Simulation summary

OH-terminated m-HfO2(-111) (terminal OH: 2.3 nm⁻², bridging OH: 2.3 nm⁻²), surface Hf atom (bonded to 6 O, and to N of the adsorbate; 1.8 Å below the adsorbate-free surface's top heavy atom; one of 2 alike) beside the adsorbed product of the step O-Zr(NMe2)3* + H2O → O-Zr(NMe2)2(OH)* + HNMe2 (earlier: Zr(NMe2)4 binds at O-H and loses NMe2 as HNMe2), surface coverage 0.76 nm⁻² by PBEsol ΔSCF on r2SCAN+rVV10 geometries (remark: its lab check passed, but had no case like this; its calibration, in a metal, may not carry over; the product may have lower forms; less sure for a transition metal in a compound) → core-level Hf 4f7/2 binding energy (from the vacuum level of the adsorbate-free surface, calibrated to one measured line) 20.96 eV